DFT results

Crystal & Case & Theory & Remark & NQCC C_Q for Ga-71 [MHz] & Asymmetry parameter η of the electric field gradient tensor \\
\hline
InGaZnO$_{4}$ quenched into the amorphous state at 3 K ps⁻¹ & Ga atom (bonded to 4 O; 2.33 Å from the defect) at interstitial H (charge -1; as a hydroxyl; nearest metals Zn at 2.3 Å, Ga at 2.3 Å, In at 2.5 Å, Ga at 2.8 Å and In at 2.8 Å) & r²SCAN & such values missed their lab check; a learned potential made the glass; it may ionize in a larger cell; metals trap two of the electrons, and in HSE06 such forms are almost never as stable as charge +1; the sign means little, as η is near 1 & 11.5 & 1 \\